Simulation summary

FeNi6Zn2 (P-62m) by r2SCAN -> magnetic moment 0.61 μB per atom
ZrFeGa (Imma) by r2SCAN -> magnetic moment 0.48 μB per atom
Ba4O12PaRu3 (Cm) by r2SCAN -> magnetic moment 0.00 μB per atom
Al2CuMo (P4/mmm) by r2SCAN -> magnetic moment 0.00 μB per atom